Simulation summary

With LAK on r²SCAN geometries, we obtain for an In atom (bonded to 6 O; 2.67 Å from the defect) at interstitial H (charge -1; as a hydroxyl; nearest metals Zn at 2.4 Å, Zn at 2.4 Å, Zn at 2.5 Å, In at 2.7 Å and Ga at 2.8 Å) in InGaZnO₄ in the amorphous phase (remark: such values missed their lab check, which had only other elements; a learned potential made the glass; metals trap two of the electrons, and in HSE06 such forms are almost never as stable as charge +1; includes a lasting rearrangement of the glass) a quadrupole coupling C_Q of ¹¹⁵In of -245 MHz.